When Al2YLuO6 [P4/mmm] (P = 6 GPa) is calculated with LDA, the calculated band gap is 2.86 eV.